Computed values

compound & space group & system & functional & remark & integrated p spin density inside the atomic PAW sphere [electrons] \\
\hline
alpha-quartz SiO2 & P3221 & Cu_i–B_Si center, charge -1, spin 1/2, about C2 symmetry, nucleus: O with 2 Si at 1.59 to 1.65 Å, 3.57 Å from the atom with the most spin, mean of 2 alike & HSE & this charge is never the stable one & 0.007 \\
monoclinic HfO2 & P21/c & interstitial B, charge +2, spin 1/2, about C1 symmetry, nucleus: O with 4 Hf at 2.11 to 2.26 Å, 3.01 Å from the atom with the most spin & HSE & this charge is never the stable one & 0.030 \\